Calculated properties

According to DFT (r2SCAN), the Rh(111)/Si-terminated 3C-SiC(111) coincidence interface containing Co (one solute atom per 0.75 nm², with SiC strained 0.7% and 0.7% to fit a 4:3 surface-cell match at 30° rotation) (remark: this method missed its lab check; an idealized interface, with no sites tried inside the SiC; may not be fully relaxed; the conductor would break within itself first) has a Δ(2γ_int) per solute atom in the Rice-Wang model, solute on the Rh fracture surface (negative = embrittling) of -0.19 eV and a ΔW$_{sep}$ per unit area, solute staying with the Rh slab on separation of -0.04 J/m².

At the RPBE level, titanium at the coincidence-lattice interface of copper (111) with the nitrogen-terminated (111) face of TiN (one solute atom per 0.66 nm², with TiN strained -2.4% and -2.4% to fit a 4:3 surface-cell match at 30° rotation) (remark: the same calculation in r2SCAN missed its lab check; an idealized interface, with no sites tried inside the TiN; the two sides sheared, so it depends on the coverage) shows a Δ(2γ_int) per solute atom in the Rice-Wang model, solute on the Cu fracture surface (negative = embrittling) of 2.71 eV.

At the DFT (PBEsol) level, interstitial F at the coincidence interface of Al-terminated θ-CuAl2(001) with TiN(001) (one solute atom per 0.72 nm², matched at 1:4 surface cells, rotated by 0°, TiN strained by 0.3% and 0.3%) (remark: the same calculation in r2SCAN missed its lab check; an idealized interface, with no sites tried inside the TiN) shows a Rice-Wang change in work of separation per solute atom, solute on the CuAl$_2$ fracture surface (negative if embrittling) of -0.61 eV.

At the DFT (r2SCAN) level, nickel impurity at the CSL Σ5 (210)[001] symmetric tilt boundary in fcc rhodium (one segregated atom for every 0.81 nm² of boundary) (remark: only its sign was checked against measurements; the host has moments that may be an artifact) shows a change in ideal work of separation per segregant atom, Rice-Wang thermodynamic model, segregant remaining at its as-fractured site (negative if embrittling) of 0.10 eV and a work of separation with solute minus that without, per area (solute not moved to another surface site after cleavage) of 0.02 J/m².

According to DFT (r2SCAN), Mg substituting for Ru at the Σ3 (112)[1$\bar{1}$0] symmetric tilt grain boundary in RuAl with the CsCl structure (one segregated atom for every 0.87 nm² of boundary) (remark: not checked against measurements; the host has moments that may be an artifact) has a Rice-Wang ΔW$_{sep}$ per solute, most favorable free-surface site on either side of the fracture (< 0 embrittling) of -1.87 eV, a solute-induced change in work of separation, with the solute at its most stable site on either fracture surface of -0.34 J/m² and a surface segregation energy from a substitutional site in bulk RuAl, solute at its most stable site on either fracture surface (negative if bound) of -2.29 eV.

At the RPBE level, C11b MoSi$_2$ with S substituted on Si sites at the (112)[1$\bar{1}$0] symmetric tilt grain boundary (one segregated atom for every 0.82 nm² of boundary) (remark: not checked against measurements) shows a Rice-Wang ΔW$_{sep}$ per solute, most favorable free-surface site on either side of the fracture (< 0 embrittling) of -1.95 eV.

At the DFT (r2SCAN) level, C at the Σ7 (21-30)[0001] symmetric tilt grain boundary in hcp Ru (one solute atom per 0.61 nm²) (remark: only its sign was checked against measurements; the host has moments that may be an artifact) shows a Rice-Wang ΔW$_{sep}$ per solute, most favorable free-surface site on either side of the fracture (< 0 embrittling) of -0.34 eV and a solute-induced change in work of separation, with the solute at its most stable site on either fracture surface of -0.09 J/m².

According to RPBE, P at the coincidence interface of Mo(110) with β-Si3N4(0001) (one solute atom per 1.05 nm², matched at 15:2 surface cells, rotated by 19.5°, Si3N4 strained by 3.6% and 1.5%) (remark: the same calculation in r2SCAN missed its lab check; an idealized interface, with no sites tried inside the Si3N4; the fracture surfaces are metastable; includes a transfer of charge that parted faces wouldn't have) has a Rice-Wang change in work of separation per solute atom, solute on the Si$_3$N$_4$ fracture surface (negative if embrittling) of 0.55 eV.

At the RPBE level, magnesium at the coincidence-lattice interface between the (001) faces of Mo and TiN (one solute atom per 0.79 nm², with TiN strained -0.7% and -0.7% to fit a 8:9 surface-cell match at 45° rotation) (remark: the same calculation in r2SCAN missed its lab check; an idealized interface, with no sites tried inside the TiN) shows a Δ(2γ_int) per solute atom in the Rice-Wang model, solute on the Mo fracture surface (negative = embrittling) of -1.24 eV.

At the DFT (r2SCAN) level, Ti at a Σ = 7 (321)[$\bar{1}$11] symmetric tilt boundary in BCC Mo (one segregated atom for every 0.93 nm² of boundary) (remark: only its sign was checked against measurements) shows a Rice-Wang ΔW$_{sep}$ per solute, most favorable free-surface site on either side of the fracture (< 0 embrittling) of -0.06 eV and a solute-induced change in work of separation, with the solute at its most stable site on either fracture surface of -0.01 J/m².

At the DFT (PBEsol) level, interstitial B at the (011) twin boundary in C54 TiSi2 (one solute atom per 1.13 nm², with a the shortest axis and c the longest) (remark: not checked against measurements; the fracture surfaces are metastable) shows a change in ideal work of separation per segregant atom, Rice-Wang thermodynamic model, segregant remaining at its as-fractured site (negative if embrittling) of -0.60 eV.

According to DFT (PBEsol), H at the Cu(111)/Ta-terminated rock-salt TaN(111) coincidence interface (one solute atom per 0.72 nm², with TaN strained -2.3% and -2.3% to fit a 13:9 surface-cell match at 13.9° rotation) (remark: the same calculation in r2SCAN missed its lab check; an idealized interface, with no sites tried inside the TaN; the partner has distorted; the conductor would break within itself first) has a Δ(2γ_int) per solute atom in the Rice-Wang model, solute on the Cu fracture surface (negative = embrittling) of -0.13 eV.